Computed values

## Co13Pd4B2 in Cmmm, double counting: fixed, bands: pbesol, kelvin: 600
PBEsol+DMFT at 600 K with a fixed double counting results
magnetic ions' share of the states at the poorer edge of the gap by DMFT, taken as 0 if there is no gap or a wide band sets it: 0.00 %
mean lasting moment of the Co atoms by DMFT: 1.26 μB

## Cu₂Mo₂S₅ in P2₁/c
r²SCAN+rVV10 results
density: 5.14 g/cm³
energy above competing phases: 40 meV/atom
cohesive energy: 4.66 eV/atom

## CaZn₂CoTe₄ in Pnma
r2SCAN meta-GGA results
magnetic moment: 0.00 μB per atom

## Ca₂FeO₄ in Cmce
r2SCAN meta-GGA results
volume: 11.8 Å³ per atom

## NiFeGaO₄ in Imma
r²SCAN+U results
formation energy: -1.76 eV per atom

## BaTi₂O₄ in Cm
r²SCAN+U results
remark: the magnetic order is undecided
largest atomic moment: 0.55 μB
magnetisation: 0.02 T
size of the spin polarisation at Fermi level: 2 %

## Mg₃Ga₂O₄ in P1
r2SCAN meta-GGA results
density: 3.42 g/cm³
energy above competing phases: 443 meV/atom
cohesive energy: 4.40 eV/atom

## Ga₃Te₂ in C2/m
r²SCAN+rVV10 results
formation energy: -0.16 eV per atom

## VGe in P2₁3, (201) facet
r2SCAN meta-GGA results
surface energy: 1.78 J/m²

## Cs₂NiFeO₄ in P1̄, transition: Néel
HSE06 fit to orders results
mean-field Néel temperature by the fit to orders in HSE06: 1355 K
Curie-Weiss temperature by the fit to orders in HSE06: -1338 K
magnon bandwidth by the fit to orders in HSE06: 226 meV
magnon speed by the fit to orders in HSE06: 52.8 km/s

## Al₂S₃ in R3̄c
DFT (PBEsol) results
shear modulus: 56 GPa
Young's modulus: 143 GPa

## Nb₄B in R3̄m
r2SCAN meta-GGA results
magnetic moment: 0.00 μB per atom

## CoRu₂ in P3̄m1
DFT (PBEsol) results
density: 11.54 g/cm³
energy above competing phases: 71 meV/atom
states at Fermi level: 0.88 per eV per atom

## Mn₃InAl₅ in P4/nmm
r2SCAN meta-GGA results
magnetic moment: 0.00 μB per atom

## Hf3BN5 in Pnma
r2SCAN meta-GGA results
magnetic moment: 0.00 μB per atom

## Na3Ba3GaAs4 in P63mc
r2SCAN meta-GGA results
shear modulus: 19 GPa
Young's modulus: 48 GPa

## Cr₂Ge₃O₁₀ in Cm
r²SCAN+U+rVV10 results
magnetic moment: 0.27 μB per atom

## AlNbMoO₇ in P2₁3, spin polarisation off
r²SCAN+rVV10 results
formation energy: -2.66 eV per atom

## Bi₂SiSe₅ in P2₁/c
r²SCAN+rVV10 results
density: 5.94 g/cm³
energy above competing phases: 9 meV/atom
cohesive energy: 3.38 eV/atom

## YIn2N3 in P3m1
r2SCAN meta-GGA results
formation energy: -0.69 eV per atom

## YNbPd2Se5 in P21/c
r²SCAN+rVV10 results
volume: 21.8 Å³ per atom

## Ca₇SnO₈ in R3m, spin polarisation off
r2SCAN meta-GGA results
formation energy: -2.90 eV per atom

## Ni₂RhIn in F4̄3m
r2SCAN meta-GGA results
largest atomic moment: 0.92 μB
magnetisation: 0.24 T
size of the spin polarisation at Fermi level: 70 %
lead of parallel spins over the best other order: 28 meV per magnetic atom

## Sr₂Fe₃RuSi₄ in P4/nmm, (001) facet
r2SCAN meta-GGA results
surface energy: 0.98 J/m²